Computed values

| Compound | Space group | System | Theory | Remark | Substitution energy [eV] |
|---|---|---|---|---|---|
| AuAg2 | Fddd | Cu_Au center, on 1 of 8 sublattice sites | PBEsol | - | 0.44 |
| Cd2HgSe3 | Imm2 | As_Hg center, on 1 of 5 sublattice sites | PBEsol+D3 | doubtful: it includes the strain energy of another functional's geometry | 1.77 |
| famatinite-type Cu3AsSe4 | - | Ir_Cu center (site 2 of 2), on 1 of 12 sublattice sites | HSE06 | - | 2.06 |
| SnPtS4 | P-3m1 | Se_S center (site 1 of 4), on 1 of 24 sublattice sites | HSE06+D3(BJ) | doubtful: it includes the strain energy of another functional's geometry | 0.32 |
| SrMg4Y3 | P4/mmm | Li substituting for Mg, 1 in 16 | HSE06 | doubtful: it includes the strain energy of another functional's geometry | 0.45 |
| Zn3Sn2O7 | Cmc21 | Cd_Zn center (site 2 of 2), on 1 of 12 sublattice sites | r2SCAN+rVV10+SOC | doubtful: it includes the strain energy of another functional's geometry | 0.82 |
| Pb3O4 | Pbam | Ga_Pb center (site 2 of 2), on 1 of 12 sublattice sites | PBEsol | - | -0.25 |
| Mg2SiO4 | P-3m1 | B_Si center, on 1 of 6 sublattice sites | PET-OMat-S (machine-learned potential) | - | 3.33 |
| TiMnGe | Ima2 | Hf_Ti center (11-fold site), on 1 of 12 sublattice sites | PET-OMat-S (machine-learned potential) | - | 0.12 |
| V2CS | R-3m | P_S center, on 1 of 7 sublattice sites | LDA | doubtful: it includes the strain energy of another functional's geometry | 0.88 |
| V5S8 | C2/m | Sc_V center (site 1 of 3), on 1 of 10 sublattice sites | optPBE-vdW | doubtful: it includes the strain energy of another functional's geometry | -2.05 |
| TiNb2Al2 | P4/mbm | Hf substituting for Ti, 1 in 6 | PBEsol | - | -0.22 |
| WTiMo2S8 | P3m1 | Cr_Mo center (site 1 of 2), on 1 of 6 sublattice sites | SevenNet-l3i5 (machine-learned potential) | doubtful: it includes the strain energy of another functional's geometry | 1.19 |
| Ba2MgAg3Sn4 | C222 | Bi_Sn center (site 1 of 3), on 1 of 12 sublattice sites | rVV10 | doubtful: it includes the strain energy of another functional's geometry | 0.04 |
| Cu2SnCl6 | R3 | I_Cl center (site 2 of 2), on 1 of 24 sublattice sites | rVV10 | - | 0.59 |
| HgZnC4N4Se4 | I-4 | Si substituting for C, 1 in 8 | r2SCAN-L | doubtful: it includes the strain energy of another functional's geometry | 0.92 |
| Ru2RhCo2Al5 | P1 | Pt_Co center (14-fold site), on 1 of 6 sublattice sites | PBEsol | - | -1.23 |
| cubic Laves phase NbCo2 | - | Pb_Co center, on 1 of 16 sublattice sites | r2SCAN | - | 1.90 |
| Hf2Ta4C5 | C2/m | Si substituting for C (next to 6 Hf), 1 in 15 | r2SCAN+rVV10 | doubtful: it includes the strain energy of another functional's geometry | 1.77 |
| ZrRu2Sn | Fm-3m | In substituting for Sn, 1 in 8 | OFR2 | doubtful: it includes the strain energy of another functional's geometry | 0.46 |
| K2MoO3S | P-1 | P_S center, on 1 of 4 sublattice sites | r2SCAN+D3(BJ) | doubtful: it includes the strain energy of another functional's geometry | 3.08 |
| Sn3GeS3Se5 | P3m1 | Nb_Sn center (site 2 of 3), on 1 of 12 sublattice sites | PBEsol | doubtful: it includes the strain energy of another functional's geometry | -1.56 |
| MgCdHg2Se4 | I-42m | Zn substituting for Cd, 1 in 4 | rev-vdW-DF2 | doubtful: it includes the strain energy of another functional's geometry | -0.08 |
| MoPt2-type WPt2 | - | Ag_W center, on 1 of 9 sublattice sites | PBEsol | doubtful | 1.82 |
| CuAu-ordered CuInS2 | - | Hg_In center, on 1 of 8 sublattice sites | r2SCAN+rVV10 | - | 1.48 |
| orthorhombic perovskite YGaO3 | - | Sn_Ga center, on 1 of 8 sublattice sites | HSE06 | doubtful: it includes the strain energy of another functional's geometry | 3.91 |
| ScHCl | R-3m | Bi substituting for Sc, 1 in 8 | r2SCAN | doubtful: it includes the strain energy of another functional's geometry | 4.57 |
| PdCuGaO4 | Imma | Sn_Pd center, on 1 of 4 sublattice sites | HSE06 | - | -3.33 |
| Sr4Ga3Ge | Pmm2 | Ca_Sr center (next to 5 Ga and 2 Ge), on 1 of 16 sublattice sites | r2SCAN+SOC | doubtful: it includes the strain energy of another functional's geometry | -0.02 |
| Ga4AlAs5 | I-4 | Pb_Al center, on 1 of 4 sublattice sites | r2SCAN | doubtful | 2.21 |
| V5MnSi2 | P-4m2 | As_Si center, on 1 of 8 sublattice sites | LDA | doubtful: it includes the strain energy of another functional's geometry | -0.03 |
| BaWO4 | C2/c | Pd_W center, on 1 of 4 sublattice sites | r2SCAN+SOC | - | 12.08 |